{"formula": "a-GaZnO (Ga:Zn = 5:1)", "case": "Ga atom (neighbours O at 1.81, 1.82 and 1.87 Å; nearest metal Ga at 2.80 Å; 1.83 Å from the defect) with the most spin in its sphere at an O vacancy holding one H (charge 0; as H on metal; the missing O was bonded to 2 Ga and 1 Zn; nearest metals Ga at 1.7 Å, Ga at 1.8 Å, Zn at 2.4 Å, Ga at 2.9 Å and Ga at 3.1 Å)", "xc": "LAK on r2SCAN geometries", "remark": "not checked against measurements; a learned potential made the glass; the isotropic part lacks core polarization; this form is never the stable one in HSE06", "isotropic ⁶⁹Ga hyperfine coupling [MHz]": 1144, "principal ⁶⁹Ga hyperfine value (smallest in size) [MHz]": 1069, "principal ⁶⁹Ga hyperfine value (middle in size) [MHz]": 1070, "principal ⁶⁹Ga hyperfine value (largest in size) [MHz]": 1292}